## C_i near the nitrided SiO₂/4H-SiC(11-20) interface, 5.3 Å into the amorphous SiO2 from interface 2, bonded to 1 O + 1 Si at charge +2, bonded to 1 O + 2 Si at charge -1, Fermi level at the VBM of 4H-SiC, against graphite
DFT-HSE06 results
remark: one site in one model; includes a wider rearrangement of the stack; not checked against measurements
formation energy (charge +2): 3.96 eV
formation energy (charge +1): 4.41 eV
formation energy (charge 0): 4.29 eV
formation energy (charge -1): 7.72 eV

## oxygen vacancy in amorphous indium–aluminum oxide (In:Al atomic ratio 2:1), mean over 4 sites with 4 In around the O site
DFT-HSE06 results
remark: a learned potential made the glass; not checked against measurements
lowest single-hop barrier (charge +2, the vacancy moves): 0.54 eV

## bare tetragonal SrTiO3(001), TiO2-ended, ordered monolayer of the phosphonic acid C18H39O3P (R-PO(OH)2 → RPO3H* + H*, R = octadecyl, H* on a surface anion), 3.3 molecules per nm², 1 per cell
rev-vdW-DF2 results
remark: this kind of calculation missed its lab check; such changes were mostly too negative
change in work function on coating (the step in the vacuum level, with no band bending): -0.89 eV

## ceria (CeO₂), substitutional copper on the cerium site
DFT-HSE06 results
remark: this charge state isn't settled
distance from the Cu atom to its nearest neighbour, O (charge +5): 1.84 Å
displacement of the Cu atom from the lattice site (charge +5): 1.16 Å
distance from the Cu atom to its nearest neighbour, O (charge +4): 1.98 Å
displacement of the Cu atom from the lattice site (charge +4): 1.06 Å
distance from the Cu atom to its nearest neighbour, O (charge +2): 1.82 Å
displacement of the Cu atom from the lattice site (charge +2): 1.16 Å

## Rh in place of one Si atom 5.4 Å below the Si-terminated C49-TiSi2(021) surface, axes a < c < b
RPBE on rescaled rev-vdW-DF2 geometries results
remark: the same calculation in rev-vdW-DF2 missed its lab check on pure metals; the real surface would probably be partly covered by its own adatoms
substitution energy (Rh taken from solid Rh, Si returned to solid Si): 0.56 eV

## MoH2(NH3)Cp2 adsorbed on Mo/N-terminated β-Mo2N(001)
r2SCAN+rVV10//rev-vdW-DF2 results
remark: the same calculation in rev-vdW-DF2 missed its lab check; an adsorbate's ring lies on the surface, and has nearly left its metal
formation energy (against Mo(s), CH4(g), NH3(g) and H2(g)): 8.23 eV

## 4H-polytype SiC(0001) with every topmost Si atom bearing one OH, ordered monolayer of the silanetriol C6H7F9O3Si (O-H* + R-Si(OH)3 → O-Si(OH)2R* + H2O, R = 1H,1H,2H,2H-perfluorohexyl), 2.44 molecules per nm², 1 per cell
optB88-vdW on rev-vdW-DF2 geometries results
remark: not checked against measurements; on the hexagonally stacked one of this polytype's two terraces; the silanes aren't cross-linked
reaction energy per molecule (from the uncoated surface and the gas, negative if favourable): -1.38 eV

## amorphous In-Ga-Zn-O (In:Ga:Zn = 2:1:3), In atom (with a share of the trapped electrons; neighbours O at 2.11, 2.19, 2.26 and 2.57 Å; nearest metal Zn at 2.57 Å; 1.8 Å from the defect) at an O vacancy holding one H (charge -1; as H on metal; the missing O was bonded to 1 In and 2 Zn; nearest metals Zn at 1.2 Å, In at 1.8 Å, Zn at 2.0 Å, Zn at 3.2 Å and Zn at 3.3 Å)
HSE06 on r2SCAN geometries results
remark: such values missed their lab check, which had only other elements; a learned potential made the glass; it may ionize in a larger cell; metals trap two of the electrons, and in HSE06 such forms are almost never as stable as charge +1
quadrupole coupling C_Q of ¹¹⁵In: 454 MHz
field-gradient asymmetry η: 0.80

## AlN(0001) with 3/4 ML of F (1 ML = one per top-layer Al atom), Si atom (bonded to 4 Cl, and to F of the surface) of intact adsorbed SiCl4, coverage 1.00 per nm²
PBEsol ΔSCF on r2SCAN+rVV10 geometries results
remark: its lab check passed, but had no case like this; the slab has an unscreened polarization field; the slab's own field lowers the top's lines by roughly 0.55 eV against the substrate's; at best metastable, as a reacted form is lower; a bond of the surface opens
core-level Si 2p3/2 binding energy (from the vacuum level of the adsorbate-free surface, calibrated to one measured line): 110.79 eV

## hydroxylated (010) surface of β-Ga₂O₃ with OH densities of 5.8 nm⁻² (terminal) and 5.8 nm⁻² (bridging), surface Ga atom (bonded to 4 O, and to O of the adsorbate; 1.9 Å below the adsorbate-free surface's top heavy atom) beside the adsorbed product of the step OH* + MeOH → OMe* + H2O, coverage 0.73 per nm²
HSE06 ΔSCF on r2SCAN+rVV10 geometries results
remark: its lab check passed, but had no case like this; the product may have lower forms
core-level Ga 2p3/2 binding-energy shift (relative to the substrate's own line): 0.06 eV

## monoclinic HfO2 in P21/c, Tc on Hf's site, charge +1, spin 1, about C1 symmetry, nucleus: O with 1 Tc at 1.99 Å and 2 Hf at 2.09 Å, 1.99 Å from the atom with the most spin
r2SCAN on HSE06 geometries results
remark: in a test radical the isotropic part was over 25% off the all-electron value
isotropic ¹⁷O hyperfine coupling a: -4.37 MHz
axial ¹⁷O hyperfine coupling b (A∥ = a + 2b): -2.85 MHz

## CoCp(CO)2 adsorbed on bare rutile TiO2(110), coverage 0.87 per nm², intact
r2SCAN+rVV10 results
remark: not checked against measurements; depends on the slab's thickness
adsorption energy (negative if bound): -1.11 eV

## (0001) surface of fluorinated α-Al₂O₃, 10.2 F atoms/nm², ligand transfer F* + SiCl3(CH3) → Cl* + SiFCl2(CH3), which hands Cl to a top Al atom (originally bonded to 2 O and 2 F), 1.37 nm² cell
HSE06-D3(BJ)//r2SCAN+rVV10 results
remark: r2SCAN+rVV10 missed its lab check on barriers; a more strongly bound state lies off this path; the barrier may be largely the molecule's release from another site; the starting site has a lower form
overall barrier (largest rise from any state to a later one, desorption included): 0.57 eV

## one F atom replacing one O atom in amorphous In-Ga-Zn oxide (In:Ga:Zn atomic ratio 3:2:1), at an O site originally bonded to Zn at 2.01 Å, In at 2.04 Å, In at 2.10 Å
DFT-HSE06 results
remark: a learned potential made the glass; not checked against measurements; one site in one model
Fermi level, counted upwards from the conduction band minimum, at which the ion takes two electrons and parts into a neutral O vacancy and a distant ion (charge +1): 0.59 eV

## clean Ti(0001), ordered monolayer of the amine C12H27N (R-NH2 → RNH2*, R = dodecyl), 4.49 molecules per nm², 1 per cell
r2SCAN+rVV10 on rev-vdW-DF2 geometries results
remark: this kind of calculation missed its lab check; r2SCAN+rVV10's magnetism here may be an artefact; such changes were mostly too negative; without spin, though the layer may be magnetic
change in work function on coating: -2.90 eV

## rearranged configuration of clean monoclinic ZrO₂(001) after F-for-O substitution (11.2 O nm⁻², 2 F per O), reaction O(surface) + F2(g) → 2 F(surface) + 1/2 O2(g), 1.07 nm² cell
RPBE//r2SCAN+rVV10 results
remark: not checked against measurements; a rebuilt layer, which a real surface needn't reach
mean reaction energy (from zero up to this coverage): -4.32 eV